First-principles data

| Formula | Space group | Theory | Density [g/cm³] | Energy above competing phases [meV/atom] | Cohesive energy [eV/atom] |
|---|---|---|---|---|---|
| tetragonal Ba<sub>5</sub>Sb<sub>2</sub>O<sub>2</sub> | P4/mmm | r²SCAN | 5.27 | 38 | 4.30 |